First-principles data

At the r²SCAN level, Li₅Cu₂Si₂ (lithium copper silicide) (space group P-3m1) shows a shear elastic modulus of 46 GPa and a Young's modulus E of 104 GPa.
At the r²SCAN level, TaNbV2Ni2 (space group Amm2) shows a shear elastic modulus of 89 GPa and a Young's modulus E of 234 GPa.
At the r²SCAN level, β-V₂N (space group P-31m) shows a shear elastic modulus of 151 GPa and a Young's modulus E of 385 GPa.
According to r²SCAN+rVV10, Rb₂Te₅ (rubidium telluride) (space group C2/m) has a shear elastic modulus of 9 GPa and a Young's modulus E of 24 GPa.
According to r²SCAN, Ba₂SrMoO₆ (barium strontium molybdenum oxide) (space group C2/m) has a shear elastic modulus of 35 GPa and a Young's modulus E of 96 GPa.
At the r²SCAN+rVV10 level, Ba₃In₂Sb₄ (barium indium antimonide) (space group Pnnm) shows a shear elastic modulus of 19 GPa and a Young's modulus E of 47 GPa.
According to r²SCAN, ZrMnSb (zirconium manganese antimonide) (space group P4/nmm) has a shear elastic modulus of 37 GPa and a Young's modulus E of 100 GPa.
At the r²SCAN level, SrEuMnO₄ (strontium europium manganese oxide) (space group I4mm) shows a shear elastic modulus of 82 GPa and a Young's modulus E of 208 GPa.
At the r²SCAN level, Y₂MnSi₂ (yttrium manganese silicide) (space group C2/m) shows a shear elastic modulus of 70 GPa and a Young's modulus E of 167 GPa.
At the r²SCAN level, AlB2-type MnB2 (space group P6/mmm) shows a shear elastic modulus of 165 GPa and a Young's modulus E of 387 GPa.
According to r²SCAN+rVV10, Ga₂Cu₂Te₃S (space group C2) has a shear elastic modulus of 30 GPa and a Young's modulus E of 79 GPa.
According to r²SCAN+rVV10, BiIn3Se2 (space group I4/mmm) has a shear elastic modulus of 24 GPa and a Young's modulus E of 63 GPa.